Computed values

Ca12SiGe3O4 in Pmm2 was studied in GGA-PBEsol, where its ΔE_f equals -1.61 eV/atom. Gd1 Sc1 Si2 in No. 38 was studied in GGA-PBE, where its ΔE_f equals -0.79 eV/atom. Se6 Ta1 Ti2 in No. 12 was studied in PET-MAD-S 1.6 (machine-learned potential) (remark: doubtful: it includes the strain energy of another functional's geometry), where its ΔE_f equals -1.18 eV/atom. Hf1 O4 Sn1 in No. 14 was studied in GGA-PBEsol, where its ΔE_f equals -2.65 eV/atom. Within DFT-LDA, BaI2 (barium diiodide) in No. 62 is found to have a ΔE_f of -2.20 eV/atom. Experimentally, it has a formation enthalpy of -144 kcal/mol (PbCl2 type, 298 K). Within vdW-DF2, Nb1 O5 V1 in No. 26 (remark: doubtful: it relaxed to a cell whose proportions differ from the given one's by over 8%) is found to have a ΔE_f of -2.72 eV/atom. Within WC, Al1 In1 O4 Zn1 in No. 160 (remark: doubtful: it includes the strain energy of another functional's geometry) is found to have a ΔE_f of -2.14 eV/atom. Within GGA-PBE, CsNiCl3 (cesium nickel trichloride) in No. 194 is found to have a ΔE_f of -1.26 eV/atom. Within DFT-LDA, a freestanding sheet of Se2 Te2 Ti1 Zr1 in No. 6 (1L nanosheet) is found to have a ΔE_f of -0.97 eV/atom. C1 N1 Zr2 in No. 166 was studied in GGA-PBEsol, where its ΔE_f equals -1.48 eV/atom. Within PET-OMat-S (machine-learned potential), Ge1 Pt4 Si1 in No. 141 is found to have a ΔE_f of -0.55 eV/atom. Within GGA-PBE, a freestanding sheet of Se4 Ti1 W1 is found to have a ΔE_f of -0.70 eV/atom.